r2SCAN+rVV10 predicts that PbIrBr6 (C2/m) has a reflectance (450 nm) of 19 %, a reflectance (550 nm) of 17 %, a reflectance (633 nm) of 15 % and a reflectance (650 nm) of 15 %.

r2SCAN gives PdPtCuIn (F-43m, cubic) a reflectance (450 nm) of 46 %, a reflectance (550 nm) of 56 %, a reflectance (633 nm) of 62 % and a reflectance (650 nm) of 63 %.

r2SCAN+rVV10 predicts that SrTeSe2 (Pm) has a reflectance (450 nm) of 38 %, a reflectance (550 nm) of 36 %, a reflectance (633 nm) of 37 % and a reflectance (650 nm) of 38 %.

r2SCAN predicts that La2PdAg3Sn4 (P-4m2, tetragonal) has a reflectance (450 nm) of 49 %, a reflectance (550 nm) of 52 %, a reflectance (633 nm) of 55 % and a reflectance (650 nm) of 55 %.

r2SCAN predicts that Sc12Cu5In (Immm) has a reflectance (450 nm) of 47 %, a reflectance (550 nm) of 53 %, a reflectance (633 nm) of 58 % and a reflectance (650 nm) of 59 %.

r2SCAN predicts that YMgRh4Ga2 (P4/mmm, tetragonal) has a reflectance (450 nm) of 45 %, a reflectance (550 nm) of 52 %, a reflectance (633 nm) of 54 % and a reflectance (650 nm) of 52 %.

r2SCAN gives Zr3NbSn2C2 (P3m1, trigonal) a reflectance (450 nm) of 48 %, a reflectance (550 nm) of 47 %, a reflectance (633 nm) of 46 % and a reflectance (650 nm) of 47 %.

r2SCAN gives Ca2Pd7InP3 (I-4m2, tetragonal) a reflectance (450 nm) of 49 %, a reflectance (550 nm) of 54 %, a reflectance (633 nm) of 53 % and a reflectance (650 nm) of 53 %.